DFT results

With TASK, we obtain for Ti2InC MAX phase (remark: not checked against measurements) a G/A (ballistic) across (0001) of 0.140 ×10¹⁵ S/m², a G/A (ballistic) across (10-10) of 0.463 ×10¹⁵ S/m², a G/A (ballistic) across (11-20) of 0.434 ×10¹⁵ S/m², a G/A (ballistic) across (10-11) of 0.458 ×10¹⁵ S/m² and a ⟨G/A⟩ in the ballistic limit, averaged over all plane normals of 0.377 ×10¹⁵ S/m².

Calculations on the reaction O-H* + SiMe3(NMe2) → O-SiMe3* + HNMe2 (SiMe3(NMe2) = (dimethylamino)trimethylsilane) on GaN(0001) with three OH and one H2O per four surface Ga atoms (A = 1.05 nm², P = 10 Pa) with transition-state theory on HSE06-D3(BJ)//r2SCAN+rVV10 (remark: r2SCAN+rVV10 missed its lab check on sticking probabilities; the polar slab has an unscreened field; the saddle may be that of another motion; the slab has a lower form; with estimated vibrations) yield a log10 of the net rate per site in s⁻¹ at 150 °C, ignoring competing reactions of -15.2, a log10 of the net rate per site in s⁻¹ at 250 °C, ignoring competing reactions of -13.3, a log10 of the net rate per site in s⁻¹ at 350 °C, ignoring competing reactions of -11.9 and a log10 of the net rate per site in s⁻¹ at 450 °C, ignoring competing reactions of -10.9.